Calculated properties

With transition-state theory on HSE06-D3(BJ)//r2SCAN+rVV10 with a ωB97M-V cluster correction, we obtain for the etch step (*O)SiF3 + Cl(g) → *O• + SiClF3(g) (Cl• breaking the last Si-O back bond, from the Si side; once the site has reacted with 1 HF) on α-quartz SiO2(0001) carrying 9.7 F per nm² (in-plane supercell area: 1.44 nm2) (remark: r2SCAN+rVV10 missed its lab check on barriers; semilocal DFT tends to lower or remove radicals' barriers) a log10 of the kinetic constant in s⁻¹ for the adsorbed molecule passing over the barrier at 25 °C of -17.1 and a log10 of the kinetic constant in s⁻¹ for the adsorbed molecule passing over the barrier at 250 °C of -4.6. Calculations on an N atom (in C9H17N2Zr; bonded to 2 C and Zr) of reacted ZrCp(NMe2)3 (split into C9H17N2Zr (on Si and Ti) and C2H6N (on Ti)) on pristine C54 TiSi2(001) (areal coverage of 0.64 per square nanometer) with PBEsol ΔSCF on r2SCAN+rVV10 geometries (remark: its lab check passed, but had no case like this; the thin slab distorts; the surface is metastable, as it has a lower form; other products may be lower) yield a N 1s BE (vs. EF, one-point calibration to experiment) of 398.03 eV. With PBEsol ΔSCF on r2SCAN+rVV10 geometries, we obtain for a surface Ta atom (bonded to 4 N, and to Se of the adsorbate; 0.6 Å below the adsorbate-free surface's top heavy atom) beside reacted H2Se (split into HSe (on Ta) and H (on N)) on bare cubic TaN(100), distorted (coverage 0.65 per nm²) (remark: its lab check passed, but had no case like this; the thin slab distorts; the surface is metastable, as it has a lower form; the slab is probably too thin, so it may be 0.4 eV off; other products may be lower) a Ta 4f7/2 relative binding energy (substrate line set to zero) of -0.62 eV. Calculations on the aqueous conversion of [Sc(C3H3O4)(H2O)5]²⁺ (pentagonal bipyramidal, singlet, ligand bound by 2 carboxyl O, protonated at carboxyl O) to [Sc(C3H3O4)(H2O)6]²⁺ (capped trigonal prismatic, singlet, ligand bound by 1 carboxyl O, protonated at carboxyl O) (balanced by liquid water; ligand, in any protonation state: malonate) with LC-ωPBE-D3(BJ)/SMD//B3LYP-D4 with no outer waters (remark: not checked against measurements) yield a ΔG° at 25 °C of 17.8 kJ/mol. With rev-vdW-DF2, we obtain for SiHI2 adsorbed on Si-terminated CoSi2(111) precovered with 2.7 Me-amd per nm² (1.49 nm² cell, Me-amd: N,N'-dimethylacetamidinate) (remark: the layer rearranges into a higher form than its reference, and a lower one may exist; the layer has a lower arrangement that the search missed) a nearest surface Co distance from adsorbate Si of 2.25 Å, a shortest bond from adsorbate Si to surface Si of 2.65 Å, a length of the longest I-Si bond within the adsorbed species of 2.70 Å and a Si–H bond distance in the adsorbate of 1.51 Å. Calculations on gallium as a solute on the (100) face of cubic Cu (Fm-3m) (substitutional Ga on a step-edge Cu site of unreconstructed vicinal (9 -1 1), 11.4 Å wide terraces, one Ga every 7.6 Å along the [011] step direction) with DFT-PBEsol yield a z − z(unrelaxed step edge) of 0.01 Å, a signed horizontal distance from the ideal, unrelaxed step edge (downhill positive) of 0.01 Å and a shortest Ga-Cu interatomic distance of 2.51 Å. Calculations on the pre-reaction complex of the gas-phase protolysis TaF5 + PH3 → Ta(PH2)F4 + HF (2S+1 = 1) with ωB97M-V//ωB97X-D3(BJ) (remark: not checked against measurements) yield a H(298 K) − ΣH(free reactants, 298 K) of -56.2 kJ/mol. With DFT-HSE06, we obtain for the Mn_{Si} defect in sinoite (Si2N2O) (charge +1, spin 1, about C1 symmetry, nucleus: Si with 1 O at 1.61 Å and 3 N at 1.71 to 1.77 Å, 3.07 Å from the atom with the most spin, mean of 2 alike) a spin-up minus spin-down electron count in the atom's Voronoi cell of 0.009 electrons, a l = 0 projected spin population in the atom's PAW sphere of 0.002 electrons, an integrated p spin density inside the atomic PAW sphere of 0.004 electrons and a Nd↑ − Nd↓ in the atom's PAW sphere of 0.002 electrons. Calculations on a surface Ru atom (bonded to 9 Ru, and to Cl of the adsorbate; level with the adsorbate-free surface's top heavy atom; one of 2 alike) beside intact adsorbed SiMeCl3 on bare Ru(0001) (coverage 0.99 per nm²) with r2SCAN+rVV10 (remark: at best metastable, as a reacted form is lower) yield a minimum bond distance r_min(Ru–Ru) of 2.60 Å, a largest bonded Ru–Ru distance of 2.74 Å and a length of the Ru-Cl bond to the adsorbed species of 2.62 Å. With HISS, we obtain for the Al_{Hf} defect in ordered Hf0.5Zr0.5O2 (Pc) (spin magnetic moments of 2 and 1 μB in charge states +1 and 0, respectively) (remark: the same atoms are lower as another defect; the host itself traps this carrier about as well; this method missed its lab check) a (+/0) charge transition level above the VBM of 1.02 eV and a donor ionization energy (+/0) of 5.47 eV. Calculations on cleavage of the SnCl3(OH2)–Cl bond in gas-phase SnCl4(OH2) with CCSD(T)//ωB97X-D3(BJ) (remark: not checked against measurements) yield a bond dissociation energy D_0 of 3.51 eV. Calculations on the reaction of SiHCl2OH with H2O to form SiHCl(OH)2 and HCl in the gas phase with r2SCAN-D4//ωB97X-D3(BJ) (remark: the same calculation in ωB97M-V missed its lab check on activation energies; part of the path wasn't followed, so the barrier may be higher) yield an enthalpy of the singlet transition state relative to the separated reactants at 298 K of 43.4 kJ/mol.